{"formula": "W5Mo3", "sg": "R32", "xc": "r2SCAN", "remark": "doubtful", "DOS within ~0.2 eV of EF [states/eV per atom]": 0.353}
{"formula": "NbCl3Br", "sg": "C2/m", "xc": "OFR2", "remark": "doubtful: it includes the strain energy of another functional's geometry", "formation enthalpy [eV/atom]": -1.41}
{"formula": "MnCoSb", "sg": "Fm-3m", "case": "Ga replacing Sb (Ga_Sb) (site 1 of 2), 1 in 8", "xc": "PBEsol+DMFT", "largest lasting magnetic moment of any d shell in the paramagnetic regime [μ_B]": 3.738, "largest instantaneous d-shell magnetic moment [μ_B]": 3.849}
{"formula": "Rh2NiGa3 (110) surface", "sg": "P4/mmm", "case": "8.5 Å film", "xc": "r2SCAN", "work function φ [eV]": 4.81}
{"formula": "Zn4Ge4TeSe3", "sg": "P3m1", "xc": "HSE06", "Poisson's ratio from the Hill-averaged bulk and shear moduli": 0.261, "longitudinal sound speed in the polycrystalline material [km s⁻¹]": 2.336, "polycrystalline transverse sound velocity [km s⁻¹]": 1.329, "Debye temperature from elastic constants [K]": 152.1, "DOS within ~0.4 eV of EF [states/eV per atom]": 0.278}
{"formula": "Sc2CuAuGa2", "sg": "Pmc21", "xc": "r2SCAN", "formation enthalpy [eV/atom]": -0.69}
{"formula": "orthorhombic BaCu2Se2 (001) surface", "case": "16.0 Å film", "xc": "PET-OMAD-S (machine-learned potential)", "surface energy [J/m²]": 0.63}
{"formula": "Cu2GeSeTe2 (010) surface", "sg": "Imm2", "case": "12.3 Å film", "xc": "HSE06", "work function φ [eV]": 5.11}
{"formula": "Ru2B3", "sg": "P63/mmc", "case": "Ga substituting for B (6-fold site), 1 in 24", "xc": "r2SCAN", "DOS within ~0.4 eV of EF [states/eV per atom]": 0.225}
{"formula": "C8N4H24BrCl", "sg": "P21", "xc": "HLE16", "⟨ε∞⟩": 2.264, "isotropically averaged refractive index n(λ → ∞)": 1.505}
{"formula": "Rb2CdFCl3", "sg": "Immm", "xc": "r2SCAN", "calculated largest gap near EF [eV]": 4.164, "calculated E_gap (HOMO-LUMO) [eV]": 4.164}
{"formula": "Mo2GaC (11-20) surface", "sg": "R3m", "case": "4.5 Å film", "xc": "r2SCAN", "DOS within ~0.2 eV of EF [states/eV per atom]": 0.599}
{"formula": "Fr2Ni3S4 (110) surface", "sg": "Fmmm", "case": "10.1 Å film", "xc": "PBEsol", "maximum local spin moment [μ_B]": 0.490}
{"formula": "SrMnSb2 (101) surface", "sg": "P4/nmm", "case": "12.2 Å film", "xc": "HSEsol", "remark": "not the ground state; doubtful", "work function φ [eV]": 4.37}
{"formula": "Sb6S4Se2Te3", "case": "neutral Sb on the S site (Sb_S) (site 3 of 4) in a sheet, 30-atom cell", "xc": "HSE06", "remark": "doubtful", "work function φ [eV]": 5.15}
{"formula": "In6GaN7", "sg": "Imm2", "case": "neutral interstitial O atom (O_i), 28-atom cell, from the pure elements", "xc": "HSE06", "remark": "doubtful: it includes the strain energy of another functional's geometry", "defect formation enthalpy ΔHf [eV]": 0.51}
{"formula": "CuGa3As2Te2", "sg": "P-4m2", "case": "Bi replacing As (Bi_As), 1 in 8", "xc": "AM05", "calculated E_gap (HOMO-LUMO) [eV]": 0.000}
{"formula": "Ge3Si7C2", "sg": "P3m1", "case": "neutral interstitial O atom (O_i), 36-atom cell", "xc": "r2SCAN", "remark": "doubtful: the cells may differ in a second way, such as a distortion that only some of them made, so their differences needn't come from the stated change", "DOS within ~0.4 eV of EF [states/eV per atom]": 0.081}
{"formula": "Y2Sc3AlN6", "sg": "Pm", "case": "neutral Y vacancy (site 1 of 2), 24-atom cell, from the pure elements", "xc": "r2SCAN", "defect formation enthalpy ΔHf [eV]": 8.86}
{"formula": "WIrRh", "case": "(010)-oriented film, about 9 Å thick (on the ordered crystal's own axes), with Ni for the outermost Ir", "xc": "HSE06", "work function φ [eV]": 4.69}
{"formula": "Y8Ge5S", "sg": "I-4", "case": "neutral vacant Ge site (Va_Ge) (site 2 of 2), 28-atom cell", "xc": "HSE06", "DOS within ~0.4 eV of EF [states/eV per atom]": 0.654}
{"formula": "CaMn4Al8", "sg": "I4/mmm", "case": "neutral vacant Mn site (Va_Mn), 26-atom cell", "xc": "HISS", "DOS within ~0.4 eV of EF [states/eV per atom]": 0.316, "spin polarization ratio near the Fermi energy [%]": -27.32, "total spin moment per cell [μ_B]": 22.39, "maximum local spin moment [μ_B]": 3.614}
{"formula": "NpSeO5", "case": "2D form", "xc": "HSE06", "remark": "doubtful: the cell isn't fully relaxed", "ionization potential [eV]": 8.00}
{"formula": "NpSi3", "sg": "P4/mmm", "case": "neutral vacant Si site (Va_Si) (site 2 of 2), 32-atom cell", "xc": "LDA", "remark": "doubtful", "total spin moment per cell [μ_B]": 1.487}